Simulation summary

| Crystal | Space group | Theory | Compression modulus [GPa] |
|---|---|---|---|
| AuNa₄Br₃ | Cmmm | PET-OMAD-S (machine-learned potential) | 20 |
| Cd₅S₂Te₃ | I4̄m2 | PET-OMAD-S (machine-learned potential) | 47 |
| Al₃P₂As | C222 | PET-OMAD-S (machine-learned potential) | 78 |
| GeSi₅ | P3m1 | DFT-PBEsol | 90 |
| Ga₂InBAs₄ | Cm | DFT-PBEsol | 73 |
| GaIn₅Sb₆ | P3m1 | PET-MAD-S 1.6 (machine-learned potential) | 44 |
| NbVZrN₃ | P3m1 | hybrid DFT (HSE06) | 310 |
| Nb2VAl3 | C2/m | PET-OMat-S (machine-learned potential) | 145 |